r²SCAN+rVV10 predicts that rhombohedral BaAcSbTe [R3m] has a band centre from the valence band top (filled shells, Te 5p) of -2.19 eV.
r²SCAN+rVV10 gives orthorhombic Tl3HBr4 [Pmn21] a band centre from the valence band top (filled shells, Br 4p) of -1.87 eV.
r²SCAN+rVV10 predicts that tetragonal RbEuBi [P4/nmm] has a band centre from the valence band top (filled shells, Bi 6s) of -10.19 eV, an electrons per atom (filled shells, Bi 6p) of 4.1 and a band centre from the valence band top (filled shells, Bi 6p) of -1.61 eV.
r²SCAN+rVV10 gives tetragonal SrEuH2I2 [P4mm] a band centre from the valence band top (filled shells, I 5p) of -4.15 eV.
r²SCAN+rVV10 gives trigonal Mg2In2SeS4 [P-3m1] a band centre from the valence band top (filled shells, S 3p) of -2.98 eV.
r²SCAN+rVV10 predicts that monoclinic NbTe4Br [C2/c] has a band centre from the valence band top (filled shells, Br 4p) of -2.27 eV.
r²SCAN+rVV10 gives monoclinic Rb2NaIn3Br6 [C2/m] a band centre from the valence band top (filled shells, Br 4p) of -2.09 eV.
r²SCAN+rVV10 predicts that monoclinic PuHCl5 [C2/c] has a band centre from the valence band top (filled shells, Cl 3p) of -1.99 eV.
r²SCAN+rVV10 gives monoclinic Cs2CaCe2S6 [C2/m] a band centre from the valence band top (filled shells, S 3p) of -1.01 eV.
r²SCAN+U+rVV10 predicts that monoclinic PbMoBr6 [C2/m] has a band centre from the valence band top (filled shells, Br 4p) of -2.00 eV.
r²SCAN gives monoclinic Na5AgGe2S7 [C2/c] a band centre from the valence band top (filled shells, S 3p) of -2.21 eV.
r²SCAN+U+rVV10 predicts that trigonal CsBiVCl6 [P312] has a band centre from the valence band top (filled shells, V 3d) of -0.90 eV, an electrons per atom (filled shells, Cl 3p) of 5.5 and a band centre from the valence band top (filled shells, Cl 3p) of -3.54 eV.
r²SCAN+U+rVV10 gives tetragonal TlVCl4 [I41/amd] a band centre from the valence band top (filled shells, Cl 3p) of -2.90 eV.
r²SCAN+rVV10 gives rhombohedral CsAcSe2 [R-3m] a band centre from the valence band top (filled shells, Se 4p) of -0.83 eV.
r²SCAN+rVV10 predicts that orthorhombic CsTl2PbCl5 [Immm] has a band centre from the valence band top (filled shells, Pb 6s) of -6.28 eV, an electrons per atom (filled shells, Pb 6p) of 1.3, an electrons per atom (filled shells, Cl 3p) of 5.5 and a band centre from the valence band top (filled shells, Cl 3p) of -2.35 eV.
r²SCAN+rVV10 predicts that monoclinic HgIn2IBr [C2/m] has a band centre from the valence band top (filled shells, I 5p) of -2.93 eV, an electrons per atom (filled shells, Br 4p) of 5.3 and a band centre from the valence band top (filled shells, Br 4p) of -3.60 eV.
r²SCAN+rVV10 gives ZnMnAl4Se8 [P-4] a band centre from the valence band top (filled shells, Se 4p) of -2.28 eV.
r²SCAN+rVV10 gives monoclinic Rb3CeSc2Te6 [C2/m] a band centre from the valence band top (filled shells, Sc 3d) of -2.41 eV, an electrons per atom (filled shells, Te 5s) of 1.8, a band centre from the valence band top (filled shells, Te 5s) of -10.71 eV, an electrons per atom (filled shells, Te 5p) of 4.8 and a band centre from the valence band top (filled shells, Te 5p) of -2.33 eV.
r²SCAN+rVV10 predicts that trigonal Tl6SeS2 [P31m] has a band centre from the valence band top (filled shells, S 3p) of -2.21 eV.
r²SCAN+rVV10 predicts that Cs2SiTe2S [C2/m] has a band centre from the valence band top (filled shells, Te 5p) of -1.00 eV, an electrons per atom (filled shells, S 3p) of 4.7 and a band centre from the valence band top (filled shells, S 3p) of -3.28 eV.
r²SCAN+rVV10 predicts that rhombohedral RbGdTeSe [R3m] has a band centre from the valence band top (filled shells, Te 5s) of -9.81 eV, an electrons per atom (filled shells, Te 5p) of 4.8, a band centre from the valence band top (filled shells, Te 5p) of -1.40 eV, an electrons per atom (filled shells, Se 4p) of 4.9 and a band centre from the valence band top (filled shells, Se 4p) of -2.07 eV.
r²SCAN+U+rVV10 predicts that monoclinic TlCuHgCl5 [C2/c] has a band centre from the valence band top (filled shells, Hg 5d) of -5.59 eV, an electrons per atom (filled shells, Cl 3p) of 5.5 and a band centre from the valence band top (filled shells, Cl 3p) of -2.01 eV.
r²SCAN predicts that tetragonal LiLaPH [P4/nmm] has a band centre from the valence band top (filled shells, H 1s) of -3.57 eV.
r²SCAN+rVV10 predicts that monoclinic CsGeI3 (cesium germanium iodide) [C2/m] has a band centre from the valence band top (filled shells, I 5p) of -2.36 eV.
r²SCAN+U+rVV10 predicts that PbCdMnCl6 [P-31c] has a band centre from the valence band top (filled shells, Mn 3d) of -2.75 eV, an electrons per atom (filled shells, Cl 3p) of 5.6 and a band centre from the valence band top (filled shells, Cl 3p) of -2.25 eV.
r²SCAN+rVV10 predicts that rhombohedral Cs3Na3PbBr8 [R-3m] has a band centre from the valence band top (filled shells, Br 4p) of -1.30 eV.
r²SCAN+rVV10 predicts that Ge2TeS2 [Cc] has a band centre from the valence band top (filled shells, Te 5p) of -2.06 eV, an electrons per atom (filled shells, S 3p) of 4.4 and a band centre from the valence band top (filled shells, S 3p) of -2.89 eV.
r²SCAN+rVV10 predicts that monoclinic K2Rh2USe6 [C2/m] has a band centre from the valence band top (filled shells, U 5f) of -0.49 eV, an electrons per atom (filled shells, Se 4p) of 4.5 and a band centre from the valence band top (filled shells, Se 4p) of -3.11 eV.
r²SCAN+rVV10 predicts that Au2InSbSe4 [P1] has a band centre from the valence band top (filled shells, Sb 5s) of -8.56 eV, an electrons per atom (filled shells, Sb 5p) of 2.5, an electrons per atom (filled shells, Se 4p) of 4.5 and a band centre from the valence band top (filled shells, Se 4p) of -2.94 eV.
r²SCAN+rVV10 gives tetragonal Tl5Te2Br [I4/mcm] a band centre from the valence band top (filled shells, Te 5p) of -2.19 eV, an electrons per atom (filled shells, Br 4p) of 5.3 and a band centre from the valence band top (filled shells, Br 4p) of -3.18 eV.
r²SCAN+rVV10 predicts that BiIrCl6 [C2] has a band centre from the valence band top (filled shells, Cl 3p) of -3.40 eV.
r²SCAN+rVV10 gives monoclinic Bi2TeSeI2 [Pm] a band centre from the valence band top (filled shells, Te 5p) of -1.60 eV, an electrons per atom (filled shells, Se 4p) of 4.5, a band centre from the valence band top (filled shells, Se 4p) of -1.95 eV, an electrons per atom (filled shells, I 5p) of 5.3 and a band centre from the valence band top (filled shells, I 5p) of -1.90 eV.